Simulation summary

LDA (VWN) gives C3 Ge1 Si3 Sn1 (No. 156) (at 6 GPa) a density of states within about 0.2 eV of the Fermi level of 0.234 states/eV per atom.
GGA-PBE gives TiRu (Pm-3m) (on the lattice of TiCo) a density of states within about 0.2 eV of the Fermi level of 0.255 states/eV per atom, a mean Fermi velocity of 7.830 10⁵ m/s, a Drude plasma energy (mean over directions) of 5.501 eV and a resistivity times mean free path, ρλ (mean over directions) of 12.64 10⁻¹⁶ Ω m².
WC predicts that C1 Hf3 N4 Ti2 (No. 160) has a density of states within about 0.2 eV of the Fermi level of 0.341 states/eV per atom.
PBE+D3(BJ) predicts that S2 Se1 Sn2 Te1 (No. 156) (-1% biaxial strain in the (0001) plane) has a density of states within about 0.2 eV of the Fermi level of 0.244 states/eV per atom, an energy relative to the unstrained cell of 1.838 meV/atom and a mean in-plane stress, positive in tension of -1.120 GPa.
GGA-PBE predicts that Co3 Ge1 Pt1 Si3 (No. 146) (-2.4% biaxial strain in the (0001) plane) has a density of states within about 0.2 eV of the Fermi level of 0.443 states/eV per atom and a mean in-plane stress, positive in tension of -7.792 GPa.
LAK predicts that ordered Mg$_{0.5}$Zn$_{0.5}$ (No. 221) (on the lattice of AgZn) has a density of states within about 0.2 eV of the Fermi level of 0.266 states/eV per atom and a mean Fermi velocity of 12.94 10⁵ m/s.
GGA-PBE predicts that In4NPAs2 (R3m) (-4.5% uniaxial strain along [0001], other dimensions held) has a density of states within about 0.2 eV of the Fermi level of 0.081 states/eV per atom, an energy relative to the unstrained cell of 19.72 meV/atom and a uniaxial stress, positive in tension of -5.606 GPa.
r²SCAN predicts that Cu3 Pd3 Sn2 (No. 166) has a density of states within about 0.2 eV of the Fermi level of 0.320 states/eV per atom.